* ZnP2 (P-3m1): MS2 density of states N(E) averaged over approximately E_F ± 0.2 eV 0.272 states/eV per atom, Fermi-surface average of v_F 9.540 10⁵ m/s
* monoclinic Hf2HgI2Br2 (C2/m): PBEsol (remark: doubtful) mean electronic dielectric constant ε_∞ 10.13, long-wavelength index of refraction (isotropic average) 3.183
* rhombohedral LuAlCO (R-3m): PBEsol elastic stiffness c13 105.4 GPa, elastic stiffness c33 291.5 GPa, elastic stiffness c44 115.0 GPa, Poisson's ratio ν_H in the Hill approximation 0.223, longitudinal sound speed in the polycrystalline material 6.544 km/s, S-wave velocity of the polycrystalline material 3.907 km/s
* tetragonal BaCd2AuZn (I4mm): HSE06 (remark: doubtful: it includes the strain energy of another functional's geometry) formation energy per atom -0.38 eV atom⁻¹